| crystal | case | theory | remark | result |
|---|---|---|---|---|
| interstitial carbon near the interfaces of SiO2 with the two polar faces of 4H-SiC (model 3) | 1.5 Å into the 4H-SiC from interface 1, the Si face, (0001), of 4H-SiC against SiO2, bonded to 2 C + 1 Si at charge +2, bonded to 1 C + 3 Si at charge -2 | hybrid DFT (HSE06) | one site in one model; its depth differs with its charge; this method missed its lab check | effective correlation energy U_eff at charge state -1 0.62 eV |
| substitutional N on the O site near the interface of SiO2 on the polar faces of Al0.25Ga0.75N | 1.3 Å into the amorphous SiO2 from interface 1, the metal face, (0001), of Al0.25Ga0.75N against SiO2, at a site bonded to 1 Ga + 2 Si | HISS | one site in one model; the same calculation in HSE06 missed its lab check | effective correlation energy U_eff at charge state 0 1.64 eV |
| Ga vacancy point defect near the junction of GaN(0001) and Al0.5Ga0.5N lattice-coherent with it in the plane | 6.0 Å into the Al0.5Ga0.5N from interface 2, the N face, (000-1), of GaN against Al0.5Ga0.5N, at a site bonded to 4 N | HISS | one site in one model; the defect moves or rebonds away from this site; not converged with the cell's size; the same calculation in HSE06 missed its lab check | effective correlation energy U_eff at charge state +3 0.89 eV |